orthorhombic Bi4O4TeSe (No. 65)
functional: SevenNet-l3i5 (machine-learned potential)
mixing enthalpy with respect to I4/mmm Bi2O2Se and I4/mmm Bi2O2Te: 3.550 meV per atom